DFT results

methylated amorphous SiO2 as a model for SiOCH, with 2.8 Si–CH3 nm⁻² and 1.4 OH nm⁻², reaction Hhfac → hfac* + H* (by O-H scission, opening one of the surface's Si-O bonds; Hhfac = hexafluoroacetylacetone (enol)), 1.45 nm² periodic slab model
functional: r2SCAN+rVV10
remark: one patch of a glass that a learned potential made; the slab may have a lower form
H-O distance at the transition state (a bond that the reaction forms): 1.08 Å
O-Si distance at the transition state (a bond that the reaction forms): 2.03 Å
O-H distance at the transition state (a bond that the reaction breaks): 1.43 Å
O-Si distance at the transition state (a bond that the reaction breaks): 1.79 Å
lower bound on the transition state's imaginary frequency: 70 cm-1

hydroxylated monoclinic HfO2(-111), with 2.3 terminal OH and 2.3 bridging OH per nm², reaction O-Hf(OMe)3* + H2O → O-Hf(OH)(OMe)2* + MeOH (co-reactant's ligand exchange; following O-H* + Hf(OMe)4 → O-Hf(OMe)3* + MeOH; the grafted Hf is bonded to two O of the surface), 1.31 nm² cell
functional: r2SCAN+rVV10
H-O distance at the transition state (a bond that the reaction forms): 1.19 Å
Hf-O distance at the transition state (a bond that the reaction forms): 2.21 Å
O-H distance at the transition state (a bond that the reaction breaks): 1.22 Å
Hf-O distance at the transition state (a bond that the reaction breaks): 2.14 Å
lower bound on the transition state's imaginary frequency: 816 cm-1

a-Si3N4 with an areal density of 4.3 per nm² for NH2 and 4.3 per nm² for NH, reaction C4H7O2* + H2 → nPrCOOH + H* at a full inhibitor layer of butanoic acid (bound by nPrCOOH + NH2* → C4H7O2* + NH3; 4.3 per nm²), 1.16 nm² periodic slab model
functional: r2SCAN+rVV10
remark: one patch of a glass that a learned potential made; the slab has a lower form
H-O distance at the transition state (a bond that the reaction forms): 1.27 Å
H-Si distance at the transition state (a bond that the reaction forms): 1.74 Å
H-H distance at the transition state (a bond that the reaction breaks): 0.96 Å
O-Si distance at the transition state (a bond that the reaction breaks): 1.80 Å
lower bound on the transition state's imaginary frequency: 840 cm-1
zero-point correction to the transition-state energy (relative to the separated reactants): 0.13 eV